{"compound": "GePb4C5", "space_group": "#160", "method": "LDA", "E_form [eV/atom]": 1.26}
{"compound": "BiSbTe2", "space_group": "P3m1", "method": "LAK", "remark": "doubtful: it includes the strain energy of another functional's geometry", "E_form [eV/atom]": -0.02}